Al(N(CH₃)₂)/Al₃Sc(111) (Al/Sc-terminated) was studied in rev-vdW-DF2, where its shortest bond from adsorbate Al to surface Al equals 2.61 Å, its Al-N bond length within the adsorbate equals 1.80 Å and its C-N bond length within the adsorbate equals 1.45 Å.
Within rev-vdW-DF2, AlH(CH₃) adspecies on the Al termination of Al₃Ti(110) is found to have a shortest bond from adsorbate Al to surface Al of 2.66 Å, a shortest bond from adsorbate Al to surface Ti of 2.67 Å, a shortest bond from adsorbate H to surface Al of 1.73 Å, a Al-C bond length within the adsorbate of 1.97 Å, a C-H bond length within the adsorbate of 1.10 Å and a Al-H bond length within the adsorbate of 1.84 Å.